First-principles data

OH-terminated α-cristobalite SiO2(101) with 4.9 single Si-OH groups per nm², band of the Si-O stretch of OH bonded to Si (the 3rd highest in wavenumber of 3 such; one mode per cell) at the reacting site after the step O-H* + Si(nPr)(OMe)3 → O-Si(OMe)3* + C3H8, A_cell = 1.6 nm²
functional: r2SCAN+rVV10
remark: the product may have lower forms
⟨d⟩ of the stretching bonds: 1.631 Å
longitudinal Cartesian force constant between the bonded atoms: 25.8 eV/Å²